DFT results

When the (10-12) surface of BaTiV2O8 (space group P-3m1) (ending in O over O) is calculated with r2SCAN, the filled surface states above valence top is 0.39 eV and the tensile surface stress averaged over directions is 1.0 N/m. When the (100) surface of PtAuF6 (space group P-1) (ending in half a plane of AuF2 over F) is calculated with r2SCAN, the filled surface states above valence top is 0.24 eV, the empty surface states below conduction bottom is 0.28 eV and the tensile surface stress averaged over directions is -0.2 N/m. When the (011) face of BaLaAuTe2S (space group Cmcm) (outermost layer Au, subsurface Te) is calculated with r2SCAN+rVV10, the filled surface states above valence top is 0.33 eV and the tensile surface stress averaged over directions is 0.5 N/m. We ran r2SCAN on the (001) face of RbLiF2 (space group C2/c) (outermost layer Rb, subsurface F) and found that its filled surface states above valence top is 0.54 eV and its tensile surface stress averaged over directions is 0.3 N/m. We ran r2SCAN on the (10-11) face of Y2(CN2)3 (yttrium carbodiimide) (space group R-3c) (outermost layer CN2, subsurface N) and found that its filled surface states above valence top is 0.93 eV and its tensile surface stress averaged over directions is 0.3 N/m. We ran r2SCAN on the (111) face of Tm2O3 (thulium oxide) (space group Ia-3) (outermost layer 3 O, subsurface 3 O and 3 O) (remark: 4f levels left out) and found that its filled surface states above valence top is 0.57 eV, its empty surface states below conduction bottom is 0.45 eV and its tensile surface stress averaged over directions is 0.9 N/m. We ran r2SCAN on the (021) face of K3Zr(SO4)F5·H2O (space group P2_1/c) (outermost layer H (out of K2FH), subsurface O (out of OF), K, H, F (out of OF), OF, KOF, OF, K2F (out of K2FH) and S) and found that its filled surface states above valence top is 0.27 eV, its empty surface states below conduction bottom is 0.11 eV and its tensile surface stress averaged over directions is 0.2 N/m. When the (10-10) face of 6H-zinc sulfide (outermost layer ZnS, subsurface ZnS) is calculated with r2SCAN, the filled surface states above valence top is 2.24 eV, the empty surface states below conduction bottom is 0.10 eV and the tensile surface stress averaged over directions is -0.1 N/m.